DFT results

[r²SCAN-D4//ωB97X-D3(BJ)] gas-phase dissociative electron attachment e⁻ + ZnMe(NCO) → Zn(NCO)⁻ + CH3 (remark: not checked against measurements): 0 K thermochemical limit for the reaction = 0.98 eV
[B2GP-PLYP-D3(BJ)//ωB97X-D3(BJ)] formation of the CO⁺/Mo(C4H6)⁻ ion pair in electron collisions with free Mo(C4H6)(CO) molecules, ligand: butadiene (remark: not checked against measurements; a ground state's spin is unsure): 0 K thermochemical limit for the reaction = 15.96 eV
[PBE0-D3(BJ)//ωB97X-D3(BJ)] the gas-phase dissociative ionization e⁻ + SiF(NCO) → SiF + NCO⁺ + 2 e⁻ (remark: not checked against measurements): 0 K thermochemical limit for the reaction = 16.59 eV
[B2GP-PLYP-D3(BJ)//ωB97X-D3(BJ)] the gas-phase dissociative ionization e⁻ + Bi(vinyl)3 → Bi(vinyl)2⁺ + C2H3 + 2 e⁻ (remark: not checked against measurements): 0 K thermochemical limit for the reaction = 9.32 eV
[PBE0-D3(BJ)//ωB97X-D3(BJ)] the gas-phase ion-pair formation e⁻ + SiH3(iPr) → SiH3⁻ + iPr⁺ + e⁻ (remark: not checked against measurements): 0 K thermochemical limit for the reaction = 9.30 eV
[PBE0-D3(BJ)//ωB97X-D3(BJ)] SnHCl2 + H⁻ channel of DEA to gaseous SnH2Cl2 (remark: not checked against measurements): 0 K thermochemical limit for the reaction = 2.32 eV
[B2GP-PLYP-D3(BJ)//ωB97X-D3(BJ)] gas-phase dissociative electron attachment e⁻ + Ru(allyl)Br(CO)3 → Ru(allyl)Br(CO)2⁻ + CO (remark: not checked against measurements): 0 K thermochemical limit for the reaction = -0.45 eV
[PBE0-D3(BJ)//ωB97X-D3(BJ)] the gas-phase dissociative ionization e⁻ + HfH2F2 → HfH2F + F⁺ + 2 e⁻ (remark: not checked against measurements; a structure keeps a stray imaginary mode): 0 K thermochemical limit for the reaction = 24.53 eV
[PBE0-D3(BJ)//ωB97X-D3(BJ)] gas-phase ion-pair formation e⁻ + AlMe2(OMe) → AlMe2⁺ + OCH3⁻ + e⁻ (remark: not checked against measurements): 0 K thermochemical limit for the reaction = 9.53 eV
[ωB97M-V//ωB97X-D3(BJ)] ion-pair production in the gas phase (e + NbI5 → NbI4⁺ + I⁻ + e) (remark: not checked against measurements): 0 K thermochemical limit for the reaction = 5.52 eV
[r²SCAN-D4//ωB97X-D3(BJ)] gas-phase dissociative ionization e⁻ + SiCl2(NEtMe) → SiCl2 + NEtMe⁺ (rearranged) + 2 e⁻ (remark: not checked against measurements): 0 K thermochemical limit for the reaction = 7.68 eV
[CCSD(T)//ωB97X-D3(BJ)] e + SbH2Cl → Cl + SbH2+ + 2e (dissociative ionization, gas phase) (remark: not checked against measurements): 0 K thermochemical limit for the reaction = 11.77 eV